Computed values

Ag2BC (space group P-6m2) | SevenNet-0 (machine-learned potential) (remark: doubtful: the cell and its end members may not have kept one structure) | energy of mixing from AgB and AgC in the P63/mmc structure -65.34 meV/atom